Compound & Symmetry & System & Functional & Remark & Formation energy [eV/atom] \\
\hline
BeZnS2 & Pmn21 & - & DFT-PBEsol & - & -0.93 \\
ordered Ga$_{0.5}$Al$_{0.5}$As & P-3m1, trigonal & - & DFT (LDA) & doubtful: it includes the strain energy of another functional's geometry & -0.13 \\
ordered PbS$_{0.25}$Te$_{0.125}$Se$_{0.625}$ & I4/mmm, tetragonal & - & MS1 & doubtful: it includes the strain energy of another functional's geometry & -0.46 \\
MnNi$_{3}$Te$_{3}$Se & R3m, rhombohedral & - & optB86b-vdW & doubtful: it includes the strain energy of another functional's geometry & -0.17 \\
Ir$_{2}$NiO$_{6}$ & P4$_{2}$/mnm, tetragonal & - & DFT (r2SCAN) & doubtful: it includes the strain energy of another functional's geometry & -0.97 \\
Mo$_{8}$Cr & I4/mmm, tetragonal & - & PET-OMat-S (machine-learned potential) & - & 0.03 \\
Ti$_{5}$VGa$_{6}$ & Immm, orthorhombic & - & DFT-PBEsol & - & -0.48 \\
ordered Mg$_{0.2}$Cd$_{0.8}$Se$_{0.4}$Te$_{0.6}$ & R3m, rhombohedral & - & DFT (r2SCAN) & - & -0.73 \\
HfZr5In8 & Cmmm & - & DFT (r2SCAN) & - & -0.23 \\
PdCuSn & I4/mmm & - & OFR2 & doubtful: it includes the strain energy of another functional's geometry & -0.25 \\
CsRbAg6S4 & C2/m & - & MACE-MPA-0 (machine-learned potential) & - & -0.44 \\
ScHf4Rh5 & P4/mmm & - & PET-OMat-S (machine-learned potential) & - & -0.88 \\
SrY$_{4}$Se$_{5}$ & C2/m, monoclinic & - & BEEF-vdW & doubtful: it includes the strain energy of another functional's geometry & -1.79 \\
CuAg2InP2O8 & C2/m & - & MACE-MPA-0 (machine-learned potential) & - & -1.64 \\
CaIn$_{2}$Te$_{2}$S$_{2}$ & C2, monoclinic & - & PET-MAD-S 1.6+D3(BJ) (machine-learned potential) & - & -0.98 \\
Ti$_{3}$VMo$_{4}$Pd$_{4}$ & I4mm, tetragonal & - & r²SCAN+SOC & - & -0.37 \\
VSn$_{2}$Se$_{6}$ & P-31m, trigonal & 2D form, 1L nanosheet & MS0 & doubtful: it includes the strain energy of another functional's geometry & -0.39 \\
RhIr$_{2}$Te$_{6}$ & C2/m, monoclinic & - & r²SCAN+SOC & doubtful: it includes the strain energy of another functional's geometry & -0.37 \\
CaCoNiSi2 & I-4m2 & - & r²SCAN+rVV10 & - & -0.59 \\
Mo$_{4}$CoGaSe$_{7}$S & R3m, rhombohedral & - & DFT (r2SCAN) & - & -0.54 \\
IrPtNi$_{3}$Al$_{5}$ & P4mm, tetragonal & - & DFT-PBEsol & - & -0.77 \\
TiTaW$_{2}$ & Imm2, orthorhombic & - & r²SCAN+rVV10 & doubtful: it includes the strain energy of another functional's geometry & -0.05 \\
Y$_{4}$Ni$_{6}$TlInGe$_{8}$ & I-42m, tetragonal & - & hybrid DFT (HSE06) & - & -0.60 \\
Ta$_{4}$GaSe$_{4}$S$_{4}$ & F-43m, cubic & - & DFT (r2SCAN) & - & -1.05 \\
Ba2Mg6Si2Ge & Amm2 & - & DFT (r2SCAN) & - & -0.32 \\
ordered AgInS$_{0.5}$TeSe$_{0.5}$ & C2, monoclinic & - & rSCAN & doubtful: it includes the strain energy of another functional's geometry & -0.44 \\
ordered ScSe$_{0.5}$S$_{0.5}$ & R3m, rhombohedral & - & DFT-PBEsol & - & -1.89 \\
MgAg2SnTe2Se2 & Fmm2 & - & DFT (LDA) & doubtful: it includes the strain energy of another functional's geometry & -0.28 \\
ordered Cs$_{0.5}$K$_{2.5}$H$_{2}$F & C2/m, monoclinic & - & PET-MAD-S 1.6 (machine-learned potential) & - & -1.15 \\
ordered LaNiGe$_{0.5}$Si$_{0.5}$ & P-6m2, hexagonal & - & DFT (r2SCAN) & - & -0.74 \\
AgSbS & Pnma, orthorhombic & - & DFT (r2SCAN) & - & -0.15 \\
Ba$_{2}$PtAl & R3m, rhombohedral & - & DFT-PBEsol & - & -0.56 \\